Simulation summary

LaYTi2O6 (No. 123) by mBEEF => mean atomic volume 11.8 Å³/atom
PbHgSe2 (Amm2), at 2 GPa by rev-vdW-DF2 => mean atomic volume 25.2 Å³/atom
ZnSb2SeSCl2 (Cm) by r²SCAN => mean atomic volume 26.6 Å³/atom
Pu4LuCo3 (No. 140) by GGA-PBEsol (remark: doubtful) => mean atomic volume 18.6 Å³/atom